wurtzite zinc(II) oxide, copper replacing zinc, charge +1, spin 1, about C1 symmetry, nucleus: Zn with 4 O at 1.95 to 2.04 Å, 3.27 Å from the atom with the most spin
functional: r²SCAN on HSE06 geometries
remark: the isotropic part lacks core polarization
isotropic hyperfine coupling constant of ⁶⁷Zn: -4.22 MHz
⁶⁷Zn dipolar hyperfine coupling T (A∥ = a_iso + 2T): -0.65 MHz

InGaZnO4 in P2/m, Hf on In's site next to a vacancy of Ga, Ga and Zn ordered in rows, charge -1, spin 1/2, on the In site with 6 O at a mean 2.19 Å, about C1 symmetry, nucleus: Zn with 4 O at 1.95 to 2.00 Å, 1.96 Å from the atom with the most spin, the higher in isotropic coupling's size of 2 such
functional: r²SCAN on HSE06 geometries
remark: the isotropic part lacks core polarization
isotropic hyperfine coupling constant of ⁶⁷Zn: -20.0 MHz
⁶⁷Zn dipolar hyperfine coupling T (A∥ = a_iso + 2T): -2.68 MHz